Ba1 S3 Zn2 [Cmc2<sub>1</sub>] / r2SCAN / formation energy: -1.41 eV per atom
Ge1 Mg3 O5 [R-3m] / r2SCAN / formation energy: -2.66 eV per atom
Co1 Ni1 S4 [P2<sub>1</sub>/c] / r2SCAN / formation energy: -0.44 eV per atom
Co1 Li2 O12 P4 [Pnma] / HSE06 / formation energy: -2.27 eV per atom
Al1 Cu1 Hg3 O5 [P2<sub>1</sub>] / r2SCAN / formation energy: -1.15 eV per atom
ZrNb3Mn8 [Cm] / r2SCAN / formation energy: -0.08 eV per atom
ferrosoferric oxide [I4<sub>1</sub>/amd] / r²SCAN+U / formation energy: -1.64 eV per atom [measured: Fe3O4 (Fd-3m): formation enthalpy -1118.4 kJ/mol]
CTeO5 [P-1] / r²SCAN+rVV10 / formation energy: -1.13 eV per atom